DFT results

Bi$_4$GeSe$_3$ (space group No. 13) was studied in BEEF-vdW, where its electronic DOS in a window of about ±0.4 eV centered on the Fermi energy equals 0.487 states/eV per atom.
Within MACE-MPA-0 (machine-learned potential), La4In2O (space group I4/mmm) is found to have a polycrystalline shear modulus in the Voigt-Reuss-Hill approximation of 20.88 GPa, a polycrystalline Young's modulus (Hill) of 55.20 GPa, an elastic stiffness c11 of 86.84 GPa, an elastic stiffness c12 of 36.69 GPa, an elastic stiffness c13 of 35.07 GPa and an elastic stiffness c33 of 77.94 GPa.
intermetallic Ag$_5$Cu$_3$ (space group No. 10) (+1.6% biaxial strain parallel to (001)) was studied in r2SCAN meta-GGA, where its d$_{max}$ from Cu to its first coordination shell equals 3.220 Å and its ε$_⊥$ (normal to the (001) plane) equals -2.068 %.
Within r2SCAN meta-GGA, HfTiGe$_2$O$_8$ (space group No. 82) ((001) in-plane biaxial strain of +1.6%, no out-of-plane cell relaxation) is found to have a median optical transition energy of 7.551 eV, an energy relative to the unstrained structure of 9.117 meV/atom and an average in-plane stress (σ$_{xx}$ + σ$_{yy}$)/2 (tensile > 0) of 9.543 GPa.
La$_2$Rh$_2$SiGeN$_2$ (space group No. 74) (external pressure of 7.5 GPa) was studied in r2SCAN meta-GGA, where its electronic DOS in a window of about ±0.4 eV centered on the Fermi energy equals 0.338 states/eV per atom.
In3BP4 (space group Amm2) was studied in DFT (PBEsol), where its formation enthalpy equals 0.02 eV per atom.
intermetallic TiTaFeIr (space group No. 216) was studied in MACE-MPA-0 (machine-learned potential), where its bulk modulus B equals 188 GPa.
Within PBE0, weberite-type Na$_2$NiCrF$_7$ (-1.5% biaxial strain parallel to (001)) is found to have a net magnetization of 0.45 Bohr magnetons per atom.